Calculated properties

At the r2SCAN meta-GGA level, LiCu2P (lithium copper phosphide) (Fm-3m, no. 225) shows a volume of 11.7 Å³/atom.
At the r²SCAN+rVV10 level, TlCaF3 (thallium calcium fluoride) (Imma, no. 74) shows a volume of 17.1 Å³/atom.